Nb6Mo5Ru [No. 71] | DFT-r2SCAN | density of states within about 0.4 eV of the Fermi level: 0.579 states/eV per atom
Cd2Be4Se5S [No. 1] | DFT-r2SCAN | electron effective mass: 0.25 electron masses
AgPbI3 [No. 36] | PET-OMAD-S+D3(BJ) (machine-learned potential) | formation energy: -0.67 eV per atom
PtZn3 [I4/mmm], (100) surface, 9.3 Å film | DFT-HSE06 | calculated band gap: 0.00 eV